formula & symmetry & system & theory & result & measured \\
\hline
wurtzite MgO & P63mc & -0.8% uniaxial strain along [1-100] & rigid-ion Morse (force field) & frequency of the lowest Γ-point optical mode (negative values denote imaginary frequencies) 155.1 cm⁻¹ & - \\
InAlGa2S6 & Cm & - & PBEsol & mass density 3.942 g/cm³; average nearest-neighbor distance 2.318 Å; a-axis length 15.68 Å; lattice parameter b 3.679 Å; cell parameter along the c axis 7.069 Å; interaxial angle β in the conventional cell 101.9 deg & - \\
MoRu₄NbC₆ & #187 & uniaxial [0001] strain of +4.5% & PBE & average DOS within approximately ±0.4 eV of the Fermi level 0.550 states/eV per atom & - \\
ordered Sn₀.₅Ge₀.₅ & #216 & - & GFN1-xTB (tight binding) & mean atomic volume 28.3 Å3/atom & - \\
TiSrO₃ & #99 & biaxially strained by +1.6% in the (001) plane & HSE06 & computed min. direct gap 3.649 eV & unstrained TiSrO3 (cubic perovskite, Pm-3m): smallest direct gap 3.75 eV \\
WGeSi₂O₈ & #12 & +1% axial strain along [010] at fixed cross-section & PET-OMat-S (machine-learned potential) & strain energy 1.498 meV per atom; stress along the uniaxial loading direction (positive for tension) 5.069 GPa & - \\
GaInPAs & #156 & +5.4% shear, axes [11̄00] and [112̄0] & PET-OMAD-S (machine-learned potential) & strain energy 6.255 meV per atom; τ 1.544 GPa & - \\
InScAl₂N₄ & #10 & uniaxial [001] strain of +0.8% & PBEsol & mean atomic volume 10.1 Å3/atom & - \\